According to HSE06 hybrid DFT, Pt on Si's site next to interstitial Li in diamond cubic Si in Fd-3m (charge -1, spin 1, about Cs symmetry, nucleus: Si with 1 Pt at 2.35 Å, 3 Si at 2.35 to 2.40 Å and 1 Li at 2.69 Å, 2.35 Å from the atom with the most spin, mean of 2 alike) (remark: the ground state is unsure; sensitive to the k-mesh; rough, as it's sensitive to the k-mesh; the isotropic part lacks core polarization) has an isotropic part of the ²⁹Si hyperfine tensor of -81.3 MHz and a silicon-29 dipolar hyperfine coupling constant (A∥ − A_iso)/2 of -9.86 MHz.
At the DD-PBE0 on HSE06 geometries level, the Sc_Si-C_i complex in 4H-silicon carbide (4H polytype, charge -2, spin 1/2, on the quasi-cubic site of Si, about Cs symmetry, nucleus: Si with 4 C at 1.73 to 1.88 Å, 1.73 Å from the atom with the most spin, mean of 2 alike) (remark: the isotropic part lacks core polarization) shows an isotropic part of the ²⁹Si hyperfine tensor of 12.5 MHz and a silicon-29 dipolar hyperfine coupling constant (A∥ − A_iso)/2 of -1.10 MHz.
According to DD-PBE0 on HSE06 geometries, the C_N-Si_N complex in beta-silicon nitride (charge -1, spin 1/2, on the N site with 3 Si at a mean 1.73 Å and the N site with 3 Si at a mean 1.73 Å, about C1 symmetry, nucleus: Si with 3 N at 1.74 to 1.79 Å and 1 C at 1.86 Å, 2.79 Å from the atom with the most spin) (remark: this charge is never the stable one; the isotropic part lacks core polarization) has an isotropic part of the ²⁹Si hyperfine tensor of -12.9 MHz and a silicon-29 dipolar hyperfine coupling constant (A∥ − A_iso)/2 of -4.72 MHz.